| formula | space group | theory | result |
|---|---|---|---|
| Pt$_2$ThO$_6$ | #11 | HSE06 | calculated bandgap energy 2.94 eV |
| Mg$_{13}$TlPb$_5$ | #156 | PBEsol, at 300 K with vibrations | finite-temperature volume V at 300 K (DFT-PBEsol, vibrations included) 26.40 Å3/atom |
| K$_2$CoH$_7$ | #111 | r2SCAN | total magnetic moment per atom 0.00 μ_B/atom |
| SrAs$_2$O$_6$ | #193 | r2SCAN | total magnetic moment per atom 0.00 μ_B/atom |
| Hf$_4$Ta$_5$C$_5$N$_4$ | #139 | r2SCAN | total magnetic moment per atom 0.00 μ_B/atom |
| Ta$_2$Nb$_6$Os$_7$B$_2$ | #65 | r2SCAN | mass density 14.98 g/cm³; E$_{compound}$ − E$_{competing}$ phases 61 meV/atom; cohesive energy (E$_{coh}$) 7.63 eV atom⁻¹; N(E$_F$) 0.79 per eV per atom |
| CPNCl2 | P21/m | r2SCAN+D4 | total magnetic moment per atom 0.00 μ_B/atom |
| Hf$_3$ZrOs$_4$ | #139 | r2SCAN | total magnetic moment per atom 0.00 μ_B/atom |